LDA gives IrMoO₆Ru (space group P3̄m1) (P-3m1 order with 33% unlike pairs) (remark: not the ground state) a magnetic moment of 0.20 μB/atom.